Simulation summary

formula, symmetry, case, method, remark, result
CoNi2Si6, "P-3m1, #164", "+1% biaxial strain parallel to (0001), zero out-of-plane strain", DFT-PBE, -, average nearest-neighbor distance ⟨d_NN⟩ 2.329 Å; shortest Si–neighbor distance in the first coordination shell 2.292 Å; longest Si–neighbour distance in the first coordination sphere 2.725 Å
HfZrW3Ti3Si8, Pmm2, "+2.4% biaxial strain in the (001) plane, other dimensions held", DFT-PBE, -, average nearest-neighbor distance ⟨d_NN⟩ 2.665 Å; shortest Zr–neighbor distance in the first coordination shell 2.796 Å; longest Zr–neighbour distance in the first coordination sphere 3.212 Å
Pb2BiTaO6, "R-3, #148", "uniaxial [11-20] strain of +2%, laterally clamped", DFT-PBE, -, average nearest-neighbor distance ⟨d_NN⟩ 2.170 Å; shortest O–neighbor distance in the first coordination shell 2.014 Å; longest O–neighbour distance in the first coordination sphere 2.027 Å
Nb2WVO8, "C2/m, #12", "+1.6% biaxial strain parallel to (100), zero out-of-plane strain", DFT-PBE, not the ground state, average nearest-neighbor distance ⟨d_NN⟩ 2.011 Å; shortest O–neighbor distance in the first coordination shell 1.972 Å; longest O–neighbour distance in the first coordination sphere 2.088 Å